Computed values

Within PBEsol ΔSCF on r²SCAN+rVV10 geometries, a surface O atom (bonded to 3 Zr, and to Si of the adsorbate; 0.7 Å below the adsorbate-free surface's top heavy atom) beside intact adsorbed SiCl4 on hydroxylated (-111) surface of monoclinic ZrO2 with 4.5 bridging OH groups per nm² (adsorption density 0.75 nm⁻²) (remark: its lab check passed, but had no case like this; partly dissociated, with a bond stretched by over 18%; a bond of the surface opens) is found to have an O 1s BE (vs. E_vac of the adsorbate-free surface, one-point calibration to experiment) of 535.59 eV and an O 1s core-level shift with respect to the substrate line of 0.76 eV.
Within HSE06, W on Hf's site next to Y on Hf's site in monoclinic HfO2 [P21/c] (charge -1, spin 1, about C1 symmetry, nucleus: Hf with 7 O at 2.04 to 2.23 Å, 3.4 Å from the atom with the most spin) (remark: hardly checked against measurements for such a metal; the isotropic part lacks core polarization) is found to have a principal component of A(¹⁷⁷Hf) with the smallest absolute value of 4.84 MHz, a principal component of A(¹⁷⁷Hf) with the second-largest magnitude of 5.13 MHz and a ¹⁷⁷Hf HFC principal value Aii (greatest in magnitude) of 5.53 MHz.
Within r²SCAN+rVV10, the band of the antisymmetric Si-H stretch of SiH3 bonded to Ge (one mode per cell) at the reacting site after the step Si2H6(g) → SiH3* + SiH3* (at two bonded surface atoms (bare Si and bare Ge)) on otherwise hydrogen-terminated Si(110) surface (cell area 1.3 nm²) (remark: not checked against measurements; the product may have lower forms) is found to have an out-of-plane IR intensity per cell of 0.6 km/mol.
A Ga atom (bonded to 5 O; to 4 O without the defect; 3.90 Å from the defect) at interstitial H (charge -1; as H on metal; nearest metals Ga at 1.6 Å, Ga at 1.8 Å, Ga at 3.3 Å, Ga at 3.3 Å and Ga at 3.4 Å) in Ga2O3 in the amorphous state was studied in r2SCAN (remark: such values missed their lab check; a learned potential made the glass; usually not the lowest form at this charge), where its gallium-71 quadrupolar coupling C_Q equals 22.6 MHz and its electric-field-gradient (EFG) asymmetry η equals 0.29.
The calcium-germanium pair (Ca_{Al}–Ge_{Al}) in alpha-Al2O3 (most stable geometry for each charge state) was studied in r2SCAN (remark: not checked against measurements), where its algebraically smallest eigenvalue of Pij, the elastic dipole tensor, in the 0 charge state (positive if the crystal expands) equals 14.8 eV, its middle principal value of the elastic dipole tensor Pij at q = 0 (positive = expands the crystal) equals 24.1 eV and its largest eigenvalue of the defect force-dipole tensor at charge 0 (positive when the defect expands the lattice) equals 24.1 eV.
Within r²SCAN+rVV10, diffusive transport of hydrogen in the bulk of iridium (remark: the same calculation in r2SCAN missed its lab check) is found to have a relative stability of substitutional H (energy above the lowest-energy H state there) of 0.84 eV and a ΔE(H_i) relative to the most stable H state there of 0.00 eV.
The fluorine-hydrogen pair (F_{O}–H_{i}) in α-quartz SiO2 (total magnetic moment 1 μB for q = +1 and 0 μB for q = 0) was studied in HSE06 + one-dimensional multiphonon theory (remark: one charge is never the lowest (negative U); one vibration describes it poorly; from an extrapolated curve; other routes probably dominate; such values missed their lab check badly, and real capture can be far faster), where its hole capture cross section by direct multiphonon emission at 300 K for the defect in charge state 0 equals 2.8e-17 cm², its hole capture cross section by direct multiphonon emission at 150 K for the defect in charge state 0 equals 1.6e-17 cm², its hole capture cross section by direct multiphonon emission at 450 K for the defect in charge state 0 equals 4.8e-17 cm², its hole trapping coefficient at 300 K via direct multiphonon emission, trap charge state 0 prior to capture equals 1.6e-10 cm³/s and its thermal activation energy of σp near 300 K, hole capture by the defect in charge state 0 equals 0.03 eV.
the P-4m2 phase of InAlP2 in which tin substitutes for 12.5% of the indium atoms (1.4×10²¹ dopants per cm³) (ordered-alloy model without spin-orbit coupling, periodic arrangement of neutral dopant atoms, undoped bulk r2SCAN cell dimensions) was studied in r2SCAN (remark: not checked against measurements), where its fraction of the conduction band edge state on tin equals 10 % and its CBM exchange splitting ΔEex (minority − majority) equals 0.005 eV.
A Zn atom (bonded to 4 O; 3.60 Å from the defect) at interstitial H (charge +1; as a hydroxyl; nearest metals Ga at 2.6 Å, In at 2.7 Å, In at 2.8 Å, In at 2.9 Å and Zn at 3.3 Å) in amorphous mixed oxide of indium, gallium and zinc in the atomic proportions 5:1:6 was studied in HSE06 on r²SCAN geometries (remark: such values missed their lab check; a learned potential made the glass), where its nuclear quadrupole coupling constant C_Q of ⁶⁷Zn equals -26.0 MHz.
Within RPBE//rev-vdW-DF2, CH3C(CH2)CH3* → CH3C(CH)CH3* + H* on the Al-terminated D0₂₃ ZrAl3(110) surface (remark: not checked against measurements) is found to have a reaction energy relative to isolated adsorbed species, without coadsorbate interactions of 0.00 eV.
Within a mean-field microkinetic model on optB88-vdW//rev-vdW-DF2 (worse than guessing on published processes), ScSi deposited by thermal ALD on Sc/Si-terminated ScSi(010) (axes c < a < b), ScI3 then SiCl4 then H2 (doses: 10 Pa for 2 s then 100 Pa for 10 s then 100 Pa for 10 s, with 5 s purges) (remark: this model missed its lab check; the model has no silicide that is richer in Si; saturation is unsure, as dense layers rebuild the surface; no growth of ScSi, with solid ScCl3 favoured; that may be false, as this functional puts deposition too far uphill) is found to have a net Sc loading per cycle at T = 100 °C of 0.00 atoms/nm², a net Sc loading per cycle at T = 200 °C of 0.00 atoms/nm² and a net Sc loading per cycle at T = 300 °C of 0.00 atoms/nm².
Within r2SCAN, V_As near the Al2O3/In0.5Ga0.5As(110) interface (3.1 Å into the In0.5Ga0.5As from interface 1, the upper (110) face of In0.5Ga0.5As against Al2O3, at a site bonded to 2 Ga + 2 In, Fermi level at the VBM of In0.5Ga0.5As, against grey As) (remark: one site in one model; includes a wider rearrangement of the stack; not converged with the cell's size; not checked against measurements) is found to have a defect formation energy in charge state -1 of 2.33 eV, a defect formation energy in charge state -2 of 2.88 eV and a defect formation energy in charge state -3 of 3.64 eV.
Within r²SCAN+rVV10, carbon replacing selenium in paraguanajuatite (Bi2Se3) (Wyckoff position 6c, coordinated by 3 Bi at an average distance of 2.85 Å) (remark: this charge state isn't settled) is found to have a Bader charge on C for defect charge state q = +6 of -0.59 e, a Bader charge on C for defect charge state q = +5 of -0.64 e, a Bader charge on C for defect charge state q = +4 of -0.64 e, a Bader charge on C for defect charge state q = -1 of -1.04 e and a Bader charge on C for defect charge state q = -2 of -1.26 e.
Within DD-r²SCAN, the silicon-vacancy pair (Si_{In}–Va_{In}) in CuAu-I ordered In0.5Ga0.5As [P-4m2, #115] (ordered alloy, lowest-energy configuration for each charge state) (remark: the spin is unsure; not checked against measurements) is found to have a (0/−) acceptor level above the valence band of 0.18 eV, a linear pressure coefficient of ε(0/-1) − E_VBM of -34 meV/GPa and a pressure coefficient of the (0/-1) transition level relative to the conduction band, as depth below the CBM of 133 meV/GPa.
Within PBEsol ΔSCF on r²SCAN+rVV10 geometries, a C atom (in C6H6N; bonded to H and 2 C; one of 5 alike) of the adsorbed product of the step OH* + aniline → NHPh* + H2O on hydroxylated anatase TiO2(001) surface (4.7 terminal OH/nm²) (adsorption density 0.78 nm⁻²) (remark: not checked against measurements; the real surface's full reconstruction is left out; the product may have lower forms) is found to have a core-level C 1s binding-energy shift (relative to C bonded to H and 2 C in gaseous aniline, C-C 1.39 to 1.40 Å) of -0.64 eV.
a short-circuited metal-ferroelectric-metal capacitor with (001)-oriented Pca21 ZrO2 and IrAl(110) electrodes (8 cation planes thick, CsCl-type IrAl strained to fit the film, abrupt single-domain model, polarization counted from cubic fluorite, polarized from bottom to top, with one O moved from the film's outermost layer into the electrode at the top interface, one per 80 Å², neutral cell) was studied in LDA on r²SCAN+rVV10 geometries (remark: the same calculation in r2SCAN+rVV10 missed its lab check), where its net energy of relocating that O atom into the electrode equals 2.96 eV.
Within LDA, perovskite BaZrO3 with 1 Nb for Zr and 1 N for O in 8 formula units (lowest arrangement found, stress-free, space group P4, pseudocubic axes a ≤ b ≤ c) (remark: the same calculation in r2SCAN+rVV10 missed its lab check) is found to have a soft-mode frequency (E ∥ a) of 106 1/cm, a soft-mode frequency (E ∥ b) of 106 1/cm, a c-axis soft-mode frequency of 113 1/cm, a ratio of the soft-mode dielectric strength to the ionic permittivity along a of 0.11, a relative weight of the soft mode in the phonon part of the permittivity (E ∥ b) of 0.11 and a soft-mode dielectric strength normalised to the sum over all polar phonons (E ∥ c) of 0.11.
Within ωB97M-V//ωB97X-D3(BJ), the gas-phase ion-pair formation e⁻ + ScH(OiPr)2 → Sc(OiPr)2⁺ + H⁻ + e⁻ (remark: not checked against measurements) is found to have a thermochemical threshold at 0 K of 7.88 eV.
Platinum replacing zinc in zinc-blende ZnSe [F-43m, #216] was studied in HSE06 (remark: spin-orbit coupling matters here, and is left out; less sure for a partly filled d or f shell; a charge may not be stable; the host's gap may be too narrow), where its (−/2−) double acceptor level above the valence band equals 2.34 eV and its (−/2−) double acceptor level below the conduction band equals 0.08 eV.
Sodium replacing molybdenum in AlMo3 [Pm-3n, #223] (rich limits from the elemental reference phases or the onset of spontaneous vacancy formation, neglecting secondary compound phases) was studied in r2SCAN (remark: not checked against measurements), where its dissolution energy of Na from bulk Na (Mo-rich) equals 3.89 eV and its dissolution energy of Na from bulk Na (Al-rich) equals 3.54 eV.
the product complex of the gas-phase reaction HfCp2Cl2 + Si(OSiH3)3 → HfCp2Cl + SiCl(OSiH3)3 (doublet; second reactant: a molecular model of an E′ centre, which is a threefold Si with an unpaired electron; surface modeled: silica) was studied in ωB97X-D3(BJ), where its molar entropy at 298 K and 1 bar referenced to the isolated reactants equals -226.3 J/(mol K), its Hirshfeld fragment charge (first reactant) equals -0.04 e and its Nα − Nβ on the first reactant fragment equals 0.98.
the gas-phase abstraction Ru(Me-amd)2(CO)2 + CH3 → Ru(CH3NC(CH2)NCH3)(Me-amd)(CO)2 + CH4 (Me-amd: N,N'-dimethylacetamidinate) was studied in PW6B95-D3(BJ)//ωB97X-D3(BJ) (remark: the same calculation in ωB97M-V missed its lab check on activation energies), where its activation enthalpy ΔH‡ at 298 K for the doublet pathway from isolated reactants equals 31.7 kJ mol⁻¹.
Within HSE06, iridium replacing titanium in cubic TiSrO3 [Pm-3m, #221] (remark: spin-orbit coupling matters here, and is left out; less sure for a partly filled d or f shell; the host's gap is unsure) is found to have a (2+/+) double donor level above the valence band of 1.43 eV and a (2+/+) double donor level below the conduction band of 1.90 eV.
the reaction SiI3* → SiI2* + I* on Co/Si-terminated CoSi2(110) was studied in optB88-vdW//rev-vdW-DF2 (remark: not checked against measurements; an adsorbate has partly split), where its reaction energy relative to isolated adsorbed species, without coadsorbate interactions equals -0.27 eV.